Ru(0001)-(2×2) with 0.25 ML of O in hcp sites, F atom (bonded to C, and to Ru of the surface) of intact adsorbed CH3F, areal coverage of 0.99 per square nanometer by r2SCAN+rVV10 → bond length F-C 1.42 Å, bond length F-Ru (to the surface) 2.33 Å, height above the adsorbate-free surface's top heavy atom 1.1 Å
4H-carborundum, pair made of a Si vacancy defect and the F interstitial, 4H host, defect with charge -1 and Cs point-group symmetry by HSE06 at r2SCAN's lattice (remark: the ground state's spin is unsure) → bond length F-C (at the defect) 1.419 Å
bare monoclinic HfO2(-111), F atom (bonded to C, and to Hf of the surface) of intact adsorbed CHF3, coverage 0.76 per nm² by r2SCAN+rVV10 → bond length F-C 1.38 Å, bond length F-Hf (to the surface) 2.49 Å, height above the adsorbate-free surface's top heavy atom 1.3 Å
hydroxylated monoclinic ZrO2(-111), with 4.5 bridging OH per nm², F atom (in CF; bonded to C) of reacted CF2 (split into CHFO (with OH from the slab, on Zr) and F (on Zr)), coverage 0.75 per nm² by r2SCAN+rVV10 (remark: other products may be lower) → bond length F-C 1.32 Å, height above the adsorbate-free surface's top heavy atom 1.5 Å